First-principles data

The etch step (*O)SiF3 + HCl(g) → *OH + SiClF3(g) (HCl breaking the last Si-O back bond) on α-cristobalite SiO2(101) with 4.9 single silanols per nm² (1.63 nm² cell) was studied in r²SCAN+rVV10, where its zero-point correction to the activation barrier (from the adsorbed state) equals 0.03 eV, its zero-point correction to the transition-state energy (relative to the separated reactants) equals 0.09 eV, its zero-point correction to the adsorption energy before reaction equals 0.06 eV and its zero-point correction to the reaction energy (from the separated reactants to the separated products) equals 0.10 eV.

Within r²SCAN+rVV10, the reaction Al(CH3)3(g) → Al(CH3)2* + CH3* (dissociative adsorption; Al(CH3)2 goes to the As atom and CH3 to the In atom) at two bonded surface atoms (bare In and bare As) on unpassivated clean InAs(110) surface (1.57 nm² simulation cell) is found to have a zero-point correction to the activation barrier (from the adsorbed state) of -0.01 eV, a zero-point correction to the transition-state energy (relative to the separated reactants) of 0.05 eV, a zero-point correction to the adsorption energy before reaction of 0.06 eV and a zero-point correction to the reaction energy (from the separated reactants to the product) of 0.05 eV.

The etch step *WO2 + *O → WO3(g) (the W is an adatom, and takes O from the terrace) on W(110) with a terrace O coverage of 0.9 nm⁻² (in-plane supercell area: 1.13 nm2) was studied in r²SCAN+rVV10, where its zero-point correction to the activation barrier equals -0.03 eV and its zero-point correction to the reaction energy (to the separated products) equals -0.03 eV.

Within r²SCAN+rVV10, the reaction As (adatom) + Si (top layer) → As (top layer) + Si (adatom) (an adatom's exchange into the top layer) on clean, fully strained Si0.75Ge0.25(001)-2×1, lattice-matched in plane to Si (strain −1.0%) (2.36 nm² simulation cell) (remark: a bare dimer is flat rather than buckled in some state; one random arrangement of the alloy) is found to have a zero-point correction to the activation barrier of -0.03 eV and a zero-point correction to the reaction energy of -0.01 eV.

Within r²SCAN+rVV10, the etch step (*N)SiF3 + HCl(g) → *NH + SiClF3(g) (HCl breaking the last Si-N back bond; once the site has reacted with 2 HF) on amorphous Si3N4 surface with 4.3 F/nm² and 4.3 NH/nm² (initial d(Si-F) = 1.57, 1.57, 1.58 Å and d(Si-N) = 1.68 Å at the reacting Si, 1.68 Å bond broken, cell area 1.16 nm²) (remark: one patch of a glass that a learned potential made; one site of one small amorphous model; the reference surface relaxed to a lower form; the surface is metastable, as it has a lower form) is found to have a zero-point correction to the activation barrier (from the adsorbed state) of 0.08 eV, a zero-point correction to the transition-state energy (relative to the separated reactants) of 0.13 eV and a zero-point correction to the adsorption energy before reaction of 0.04 eV.

The etch step *AlF3 + HCl(g) → *AlF3-Cl + H (on 1 O) (HCl splitting its H-Cl bond) on fluorinated α-Al2O3(1-102), with 8.2 terminal F and 8.2 bridging F per nm² (lateral cell size: 1.22 nm²) was studied in r²SCAN+rVV10 (remark: the saddle covers only a later part of the step; the surface is metastable, as it has a lower form), where its zero-point correction to the activation barrier (from the adsorbed state) equals -0.02 eV and its zero-point correction to the transition-state energy (relative to the separated reactants) equals 0.03 eV.

The reaction AsH3(g) → AsH2* + H* (dissociative adsorption) at the two atoms of one dimer (bare Si and bare Si) on clean Si(001)-(2×1) with a single subsurface Sn dopant atom just under the site (2.36 nm² simulation cell) was studied in r²SCAN+rVV10 (remark: the adsorbed state is at another site), where its zero-point correction to the activation barrier (from the adsorbed state) equals -0.08 eV and its zero-point correction to the adsorption energy before reaction equals 0.07 eV.

Within r²SCAN+rVV10, the reaction Si2H6(g) → Si2H5* + H* (dissociative adsorption) at two neighbouring rebonded atoms at a step's foot (bare Ge and bare Ge) on H-covered Si(001)-(2×1) with rebonded SB step edges, apart from the reacting sites (4.73 nm² simulation cell) is found to have a zero-point correction to the activation barrier (from the adsorbed state) of -0.02 eV, a zero-point correction to the transition-state energy (relative to the separated reactants) of -0.02 eV, a zero-point correction to the adsorption energy before reaction of 0.00 eV and a zero-point correction to the reaction energy (from the separated reactants to the product) of 0.03 eV.

The ligand transfer O* + NbCl5 → O-NbCl4* + Cl*, which hands Cl to a top Hf atom (originally bonded to 6 O) on uncovered monoclinic HfO2 (-111) (in-plane supercell area: 1.31 nm2) was studied in r²SCAN+rVV10, where its zero-point correction to the activation barrier (from the adsorbed state) equals 0.00 eV, its zero-point correction to the transition-state energy (relative to the separated reactants) equals 0.03 eV, its zero-point correction to the adsorption energy before reaction equals 0.03 eV and its zero-point correction to the reaction energy (from the separated reactants to the product) equals 0.04 eV.

The etch step *Ni + *Cl → NiCl(g) (the Ni is an adatom, and takes Cl from the terrace) on NiAl(110) with 1.1 Cl per nm² on its terrace (0.92 nm² cell) was studied in r²SCAN+rVV10 (remark: another form of the site takes a further ligand with no barrier), where its zero-point correction to the activation barrier equals -0.01 eV.

Within r²SCAN+rVV10, the reaction Zn(C2H5)2(g) → ZnC2H5* + C2H5* (dissociative adsorption) at the two atoms of one dimer (bare As and bare As) on clean (001) surface of GaAs in the c(4×4)β structure (dimer at the centre of its block, simulation cell of 1.28 nm²) (remark: other bonds change too; the saddle covers only part of the step) is found to have a zero-point correction to the activation barrier (from the adsorbed state) of -0.04 eV and a zero-point correction to the transition-state energy (relative to the separated reactants) of -0.03 eV.

The reaction Ga (adatom) + In (top layer) → Ga (top layer) + In (adatom) (an adatom's exchange into the top layer) on clean InN(10-10) (1.61 nm² cell) was studied in r²SCAN+rVV10, where its zero-point correction to the activation barrier equals -0.01 eV and its zero-point correction to the reaction energy equals 0.02 eV.

The etch step *IrCl2 + *Cl → IrCl3(g) (the Ir is an adatom, and takes Cl from the terrace) on Ir(111) with a terrace Cl coverage of 3.9 nm⁻² (in-plane supercell area: 1.02 nm2) was studied in r²SCAN+rVV10, where its zero-point correction to the activation barrier equals 0.00 eV.

Within r²SCAN+rVV10, the reaction H* + H* → H2(g) (recombinative desorption) at neighbouring atoms of two dimers in one row (Si-H and Si-H) on Si(001)-2×1 surface with a single subsurface Sb atom beneath the reactive site, otherwise clean (2.36 nm² simulation cell) is found to have a zero-point correction to the activation barrier of -0.09 eV and a zero-point correction to the reaction energy (to the separated products) of -0.16 eV.

Within r²SCAN+rVV10, the etch step *RuBr + *Br → RuBr2(g) (the Ru is an adatom, and takes Br from the terrace) on Ru(0001) with a terrace Br coverage of 4.0 nm⁻² (in-plane supercell area: 1.01 nm2) is found to have a zero-point correction to the activation barrier of 0.00 eV.

Within r²SCAN+rVV10, the reaction N-AlMe(OiPr)* + N → N-AlMe(OCMe2)* + NH (hydrogen abstraction by a radical; following N-H* + AlMe2(OiPr) → N-AlMe(OiPr)* + CH4; the grafted Al is bonded to one N and one NH2 of the surface) on AlN(10-10), with one NH2 on each top Al and one H on each top N (0.93 nm² cell) is found to have a zero-point correction to the activation barrier (from the adsorbed state) of -0.18 eV, a zero-point correction to the transition-state energy (relative to the separated reactants) of -0.18 eV and a zero-point correction to the reaction energy (from the separated reactants to the separated products) of -0.17 eV.

The reaction H* + H* → H2(g) (recombinative desorption) at the two atoms of one dimer (Si-H and Si-H) on H-covered Si(001)-2×1, strained by +3.0% in its plane (2.51 nm² cell) was studied in r²SCAN+rVV10, where its zero-point correction to the activation barrier equals -0.09 eV and its zero-point correction to the reaction energy (to the separated products) equals -0.16 eV.

The etch step *TiCl + HCl(g) → *TiCl-Cl + H (on 1 O) (HCl splitting its H-Cl bond) on chlorinated rutile TiO2(110) surface with 2.6 terminal and 2.6 bridging Cl atoms per nm² (in-plane supercell area: 1.15 nm2) was studied in r²SCAN+rVV10 (remark: includes the strain of a crowded layer; sensitive to the slab's thickness; the saddle covers only a later part of the step), where its zero-point correction to the activation barrier (from the adsorbed state) equals 0.01 eV and its zero-point correction to the transition-state energy (relative to the separated reactants) equals 0.04 eV.

The reaction Sn (adatom) + Ga (top layer) → Sn (top layer) + Ga (adatom) (an adatom's exchange into the top layer) on clean GaSb(110) (1.58 nm² cell) was studied in r²SCAN+rVV10, where its zero-point correction to the activation barrier equals -0.01 eV and its zero-point correction to the reaction energy equals 0.00 eV.

Within r²SCAN+rVV10, the ligand transfer F* + BBr3 → Br* + BFBr2, which hands Br to the added Al atom (originally bonded to 5 F) on defective α-AlF3(01-12) surface with one AlF3 added as an ad-unit (in-plane supercell area: 1.92 nm2) is found to have a zero-point correction to the activation barrier (from the adsorbed state) of -0.01 eV, a zero-point correction to the transition-state energy (relative to the separated reactants) of 0.00 eV, a zero-point correction to the adsorption energy before reaction of 0.01 eV and a zero-point correction to the reaction energy (from the separated reactants to the separated products) of 0.01 eV.

The reaction Mg(C5H5)2(g) + H* → MgC5H5* + C5H6(g) (exchange with a surface group; the molecule's C atom bonds to the surface group's H atom, and the rest of the molecule stays on the surface) at a surface N adatom on H-covered Al0.25Ga0.75N(0001)-(2×2) surface with N adatoms (1.04 nm² simulation cell) was studied in r²SCAN+rVV10 (remark: one random arrangement of the alloy; the saddle covers only a later part of the step), where its zero-point correction to the activation barrier (from the start of the path) equals -0.12 eV and its zero-point correction to the transition-state energy (relative to the separated reactants) equals -0.14 eV.

Within r²SCAN+rVV10, the reaction AsH3(g) → AsH2* + H* (dissociative adsorption; AsH2 goes to the Ga atom and H to the P atom) at the two atoms of one dimer (bare Ga and bare P) on mixed-dimer (2×4) reconstruction of clean GaP(001) (2.36 nm² simulation cell) is found to have a zero-point correction to the activation barrier (from the adsorbed state) of -0.10 eV, a zero-point correction to the transition-state energy (relative to the separated reactants) of -0.04 eV, a zero-point correction to the adsorption energy before reaction of 0.06 eV and a zero-point correction to the reaction energy (from the separated reactants to the product) of 0.05 eV.

Within r²SCAN+rVV10, the reaction H* + H* → H2(g) (recombinative desorption) at the two atoms of one dimer (Si-H and Si-H) on otherwise clean Si(001)-2×1 in which one As atom sits in the nearest like top site that has no bond to the site (2.36 nm² simulation cell) is found to have a zero-point correction to the activation barrier of -0.10 eV and a zero-point correction to the reaction energy (to the separated products) of -0.16 eV.

Within r²SCAN+rVV10, the reaction Te (adatom) + Si (top layer) → Te (top layer) + Si (adatom) (an adatom's exchange into the top layer) on 2×1-reconstructed clean Si(001) surface at −3.0% biaxial in-plane strain (2.22 nm² simulation cell) is found to have a zero-point correction to the activation barrier of -0.04 eV and a zero-point correction to the reaction energy of -0.03 eV.

The etch step *PtCl2 + *Cl → PtCl3(g) (the Pt is an adatom, and takes Cl from the terrace) on Pt(111) with a terrace Cl coverage of 5.6 nm⁻² (in-plane supercell area: 1.07 nm2) was studied in r²SCAN+rVV10 (remark: its electronic state is in doubt), where its zero-point correction to the activation barrier equals -0.01 eV.

Within r²SCAN+rVV10, the reaction Sn (adatom) + Sb (top layer) → Sn (top layer) + Sb (adatom) (an adatom's exchange into the top layer) on clean Si(001)-2×1, with its top layer of Sb (2.36 nm² cell) is found to have a zero-point correction to the activation barrier of -0.01 eV.

Within r²SCAN+rVV10, the reaction CH3* + H* → CH2* + H2(g) (elimination from an adsorbed fragment; the group's H leaves with the other site's H) at two bonded surface atoms (Ga-CH3 and N-H) on otherwise clean GaN(10-10) surface (1.32 nm² simulation cell) is found to have a zero-point correction to the activation barrier of -0.28 eV.

The reaction H* + H* → H2(g) (recombinative desorption) at neighbouring atoms of two dimers in one row (Ge-H and Ge-H) on otherwise clean Ge(001) surface in its 2×1 reconstruction under −3.0% in-plane strain (2.41 nm² simulation cell) was studied in r²SCAN+rVV10, where its zero-point correction to the activation barrier equals -0.08 eV.

Within r²SCAN+rVV10, the etch step *CuCl + *Cl → CuCl2(g) (the Cu is an adatom, and takes Cl from the terrace) on Cu(100) with 1.0 Cl per nm² on its terrace (1.01 nm² cell) is found to have a zero-point correction to the activation barrier of -0.01 eV.

Within r²SCAN+rVV10, the reaction W(CO)5* → W(CO)4* + CO* (further dissociation; following W(CO)6 → W(CO)5* + CO*; the grafted W is bonded to four Mo of the surface) on bare Mo(110) (1.12 nm² cell) is found to have a zero-point correction to the activation barrier (from an intermediate) of -0.02 eV.

The etch step SF4(g) → F (on 2 Sr) + F (on 3 Sr and 1 Ti) + SF2 (on 2 O and 2 Sr) (SF4 breaking its S-F bond) on bare (001) face of tetragonal-phase SrTiO3, terminated by a SrO plane (in-plane supercell area: 1.21 nm2) was studied in r²SCAN+rVV10 (remark: the path starts from an adduct; the saddle covers only a later part of the step), where its zero-point correction to the activation barrier (from the start of the path) equals -0.01 eV.

The reaction N2H4 → NHNH2* + H* (dissociative adsorption) on unpassivated Rh(111) surface (0.99 nm² simulation cell) was studied in r²SCAN+rVV10 (remark: r2SCAN+rVV10's magnetism here may be an artefact), where its zero-point correction to the activation barrier (from the adsorbed state) equals -0.23 eV, its zero-point correction to the transition-state energy (relative to the separated reactants) equals -0.15 eV, its zero-point correction to the adsorption energy before reaction equals 0.08 eV and its zero-point correction to the reaction energy (from the separated reactants to the product) equals -0.11 eV.